Calculated properties

| Formula | Symmetry | Method | B0 [GPa] | expt. |
|---|---|---|---|---|
| LaCo2Zn | #166 | r2SCAN meta-GGA | 84 | - |
| Ba2CoGe2O7 | #113 | r²SCAN+U | 83 | - |
| Nb2Pt9Ag | #123 | r2SCAN meta-GGA | 245 | - |
| Sc6RhSb2 | #189 | r2SCAN meta-GGA | 81 | - |
| SrCaF4 | P4/mmm | r2SCAN meta-GGA | 81 | - |
| Zn3GaO4 | #121 | r2SCAN meta-GGA | 142 | - |
| Cu7P12S9Br7 | P63mc | r2SCAN meta-GGA | 25 | - |
| BaSn | Cmcm | r2SCAN meta-GGA | 30 | - |
| C2H8Li2N8O8 | #15 | r²SCAN+rVV10 | 36 | - |
| Ca5MgNi4 | #12 | r2SCAN meta-GGA | 32 | - |
| ZnSnP2 (zinc tin phosphide) | #115 | r2SCAN meta-GGA | 74 | ZnSnP2 (chalcopyrite, I-42d): bulk modulus = 69.4 GPa (298 K) |
| Co2HfSi | #63 | r2SCAN meta-GGA | 175 | - |
| C18H10N4O4Zn | P-1 | r²SCAN+rVV10 | 22 | - |
| Ti4PdCu | #65 | r2SCAN meta-GGA | 142 | - |
| Ba2PtAuAl4 | Amm2 | r2SCAN meta-GGA | 58 | - |
| Ga4NbO8 | #12 | r2SCAN meta-GGA | 165 | - |
| SbOF (antimony(III) oxyfluoride) | #61 | r²SCAN+rVV10 | 30 | - |
| Cu2CdGeTe4 | I-42m | r²SCAN+rVV10 | 54 | - |
| C8H2Mn2O6 | R-3 | r²SCAN+rVV10 | 23 | - |
| TaIrSe4 | #8 | r²SCAN+rVV10 | 46 | - |
| MnZr4(PO4)6 | #148 | r²SCAN+U | 100 | - |
| BaAg2BiSb | P4/nmm | r²SCAN+rVV10 | 56 | - |
| Y5Zn4In | #123 | r2SCAN meta-GGA | 65 | - |
| perovskite CaCrO3 | - | r²SCAN+U | 194 | bulk modulus = 189 GPa (perovskite, 298 K, high-pressure x-ray diffraction) |
| C8H9NO3 | P-1 | r²SCAN+rVV10 | 15 | - |
| NaB6C6N12H30I | #148 | r²SCAN+rVV10 | 16 | - |
| Li2MnSiO4 | Pc | r²SCAN+U | 88 | - |
| Ag2TiI6O18 | #148 | r2SCAN meta-GGA | 36 | - |
| BaIn2As2 | #11 | r²SCAN+rVV10 | 42 | - |
| Ba2Mg16In | #160 | r2SCAN meta-GGA | 33 | - |
| Bi2InGaO6 | #14 | r2SCAN meta-GGA | 161 | - |
| Ag2TeO5 | #9 | r2SCAN meta-GGA | 90 | - |